Simulation summary

## Nb3Ga2 (space group P4/mbm), r2SCAN structure
r2SCAN + SOC results
a-axis ρ₀λ figure of merit in the constant-mean-free-path approximation: 25.6 ×10⁻¹⁶ Ω m²
ρ₀λ product along c (constant mean free path approximation): 11.5 ×10⁻¹⁶ Ω m²
resistivity times electron mean free path (same λ for all states, from the directional mean of the conductivity): 18.1 ×10⁻¹⁶ Ω m²

## Ba1 Pd1 (space group Cmcm, No. 63), at the r2SCAN equilibrium geometry, lattice constants ordered a < c < b
LAK results
a-axis ρ₀λ figure of merit in the constant-mean-free-path approximation: 132 ×10⁻¹⁶ Ω m²
ρ₀λ product along b (constant mean free path approximation): 120 ×10⁻¹⁶ Ω m²
ρ₀λ product along c (constant mean free path approximation): 67.6 ×10⁻¹⁶ Ω m²
resistivity times electron mean free path (same λ for all states, from the directional mean of the conductivity): 97.9 ×10⁻¹⁶ Ω m²